crystal & symmetry & system & functional & remark & result & expt. \\
\hline
ZrIrSn & P-62m & (10-10) surface & DFT (r2SCAN) & - & surface energy σ 1.7 J m⁻² & - \\
HeAl8 & Fm-3m & - & DFT (r2SCAN) & - & ρ$_{calc}$ 2.61 g/cm^3; atomization energy per atom 2.78 eV/atom; Fermi-level density of states 0.321 per eV per atom & - \\
ScInF6 & P312 & - & r2SCAN+rVV10 & - & formation enthalpy -3.4 eV/atom & - \\
Zn3AsI3 & Pm & - & hybrid DFT (HSE06) & - & computed E$_g$ (direct) 2.44 eV & - \\
Ni3Be & Pm-3m & - & DFT (PBE) & - & volume per atom 10 Å^3/atom & - \\
WK$_3$P$_3$ & Cmce & - & r2SCAN+rVV10 & - & formation enthalpy -0.4 eV/atom & - \\
NbScCa$_2$O$_6$ & P2$_1$/c & - & DFT (r2SCAN) & - & formation enthalpy -3.4 eV/atom & - \\
Si: silicon with 1 As added and 3 Si removed, in charge state −1, structure 8591b3 & - & - & PBEsol & - & ΔE vs. initial structure -0.80 eV & - \\
AlN doped to 10^16 cm⁻³ with magnesium, grown at 1400 °C in 10^−1 bar of hydrogen with the anion chemical potential a fraction 1 of the way from the anion-poor to the anion-rich limit, and subsequently annealed at 800 °C & - & - & r2SCAN & hydrogen from H2 or its compound with the anion, whichever gives it the lower chemical potential & Fermi energy at 300 K 0.282 eV; dopant supersaturation -2.18 eV & - \\
Al$_3$Ga$_2$Ge$_3$Te$_4$ & P$\bar{3}$m1 & - & r2SCAN+rVV10 & - & formation enthalpy -0.3 eV/atom & - \\
face-centered cubic La (100) surface & - & - & DFT (PBE) & - & work function 2.8 eV & La (α, hexagonal, P63/mmc): work function = 3.5 eV \\
AuCa$_2$Si & C2/m & - & DFT (r2SCAN) & - & ρ$_{calc}$ 5.11 g/cm^3; atomization energy per atom 3.75 eV/atom; Fermi-level density of states 0.312 per eV per atom & - \\
half-Heusler IrMnSb & - & - & DFT (r2SCAN) & - & ρ$_{calc}$ 10.72 g/cm^3; signed distance to the hull of all other phases (positive above) 28 meV per atom; atomization energy per atom 4.69 eV/atom; Fermi-level density of states 0.52 per eV per atom & - \\
Cu3ZnScS4 & P1 & no spin & DFT (r2SCAN) & - & volume per atom 17 Å^3/atom & - \\
GaAs:Cd,Se with 23% AlAs ([Cd] = 10^18.65 cm⁻³, [Se] = 10^16.5 cm⁻³, growth temperature 400 °C, anion share 0.42) & - & - & HSE (33% exact exchange) defect energies in mass action & in holes, at the solubility limit & log10 of the doping limit per cubic centimeter 16.42 & - \\
TlBiCl6 & C2/m & - & DD-RSH-CAM with spin-orbit coupling & - & computed energy by which the lowest direct gap exceeds the band gap with the DD-RSH-CAM functional 0.38 eV & - \\